Crystal	Symmetry	System	Theory	Remark	Result
RhTe6I3	R-3c, #167	Se substitutional on I	r2SCAN+rVV10 with HSE06 band edges	further charges may be stable	unpaired-electron count n_unp at a net charge of 0 1; unpaired-electron count n_unp at a net charge of -1 0.00
Sr2CaMoO6	P21/c	(001) surface, ending in O over 2 Sr, from the bulk band edges	r²SCAN	-	EA 2.04 eV
barium hexafluorotitanate (BaTiF6)	R-3m, #166	O substitutional on F	r2SCAN with HSE06 band edges	-	zero-phonon line for hole capture in charge state -1 3.48 eV; lattice reorganization energy λ (h⁺ capture, initial q = -1) 1.80 eV; mean phonon energy E_ph for capture of a hole by the -1 charge state 70 meV; lower bound on the Huang–Rhys factor S for hole capture in charge state -1 25.9; classical barrier for nonradiative hole capture in charge state -1 0.39 eV; emission maximum assuming radiative hole capture by a center of charge -1 1.68 eV
La4PtTe2S	P2/m, #10	(100)-oriented surface, outermost layer La, subsurface TeS	r2SCAN+rVV10	-	vacuum work function 2.62 eV